Calculations on GdRhC6 [R-3m] with r2SCAN meta-GGA yield a formation energy from the elements of -0.17 eV/atom.

Calculations on FeSbO4 [I41md] (element: Fe) with PBEsol+U+V yield an average linear-response Hubbard U of 6.32 eV, an average metal–ligand intersite Hubbard V from linear response of 1.14 eV and a PBEsol+U+V d-orbital weight at the VBM of 11 %.

With r2SCAN+rVV10, we obtain for GeAs2Te4 [R3m] a formation energy from the elements of -0.01 eV/atom.

Calculations on Zr2MoP2O12 [P212121] with a learned potential, on a structure that the potential relaxed and DFT didn't yield a volume after relaxation with a machine-learning interatomic potential instead of DFT of 16.46 Å3/atom, a formation energy from a machine-learning potential on its own relaxed structure without DFT relaxation of -2.869 eV/atom and a MLIP energy above competing phases (MLIP-relaxed structure, no DFT relaxation) of 27 meV/atom.

With GW (G0W0 from r2SCAN), we obtain for alpha-CdSO4 [Pmn21] a calculated band gap of 6.40 eV.

Calculations on CdMnTe2 [I-42d] with r2SCAN+rVV10 yield a ρ_calc of 5.38 g cm⁻³, an energy relative to competing phases of 7 meV/atom and an E_coh per atom of 2.98 eV/atom.

With DFT (PBE), we obtain for NaMnFeH7 [R3m] a mean atomic volume of 9.9 Å3/atom.

Calculations on Y2Be2S [R-3m] with r2SCAN meta-GGA yield a formation energy from the elements of -0.95 eV/atom.

Calculations on Mn2VO4 [Cm] with r2SCAN+U yield a formation energy from the elements of -2.17 eV/atom.

With HSE06 hybrid DFT, we obtain for cesium lead iodide [P63/mmc] a calculated lowest direct bandgap of 3.22 eV.

Calculations on Cl2O4 [P21] with rev-vdW-DF2 yield a calculated lowest direct bandgap of 2.54 eV.

Experiment gives Tl2O (R-3m) a formation enthalpy of -178.7 kJ/mol, or -0.6174 eV/atom (298 K). With vdW-DF-cx, we obtain for thallium(I) oxide [P-3m1] a formation energy from the elements of -0.60 eV/atom.

Calculations on Cs2CaMgF6 [Fm-3m] with r2SCAN0 yield a total magnetic moment per atom of 0.00 μB/atom.

Experimentally, BaHgGeSe4 (Ama2) has a band gap of 2.49 eV (orthorhombic). Calculations on BaHgGeSe4 [Ama2] with HSE06 hybrid DFT yield a calculated band gap of 2.13 eV.

Calculations on ScPt6Be3 [P63mc] with r2SCAN meta-GGA yield a total magnetic moment per atom of 0.00 μB/atom.

Calculations on CrCoB2 [I-4m2] with DFT (PBE) yield a formation energy from the elements of -0.46 eV/atom.